Calculated properties

## Ga8P7As (Fmm2)
HSEsol results
calculated max. energy gap near EF: 2.101 eV
calculated E_LUMO − E_HOMO: 2.101 eV

## Au1 In1 O4 Ra2 (#123), Mg_{Au}, substitution level 1/4
HSE06 results
remark: doubtful: the moment doesn't fit the electron count, so bands are partly filled on this k-mesh
calculated max. energy gap near EF: 1.724 eV
calculated E_LUMO − E_HOMO: 0.000 eV
net spin magnetization integrated over the cell: 0.750 μ_B
largest on-site spin moment: 0.043 μ_B

## Al3 B2 Ga1 P6 (#5), As_{P} (next to 2 Al and 2 B), substitution level 1/18
HSE06 results
calculated max. energy gap near EF: 1.569 eV
calculated E_LUMO − E_HOMO: 1.569 eV

## As2 Ga5 P1 Sb2 (#1)
HSE06 results
calculated max. energy gap near EF: 0.942 eV
calculated E_LUMO − E_HOMO: 0.942 eV

## Al2 Ga4 P3 Sb3 (#8), Si_{Al} (next to 4 Sb), 25% Si-doped
revTPSS results
calculated max. energy gap near EF: 0.680 eV
calculated E_LUMO − E_HOMO: 0.000 eV

## Be2 S3 Se2 Zn3 (#160), neutral V_{S} (next to 3 Be and 1 Zn), 40-atom host supercell
PBEsol results
calculated max. energy gap near EF: 1.349 eV
calculated E_LUMO − E_HOMO: 1.349 eV

## Se2 Te1, Cl_{Se} in a sheet, substitution level 1/24
HSE06 results
calculated max. energy gap near EF: 0.852 eV
calculated E_LUMO − E_HOMO: 0.000 eV

## Al5 N6 Sc1 (#115)
HSE06 results
calculated max. energy gap near EF: 3.839 eV
calculated E_LUMO − E_HOMO: 3.839 eV